HSE06 run on CaB2S4 (Cccm) (remark: doubtful) finished: hole effective mass (harmonic mean over directions) = 0.612 mₑ
LDA run on Mg₂Zn₃SSe₄ (No. 8) finished: hole effective mass (harmonic mean over directions) = 0.342 mₑ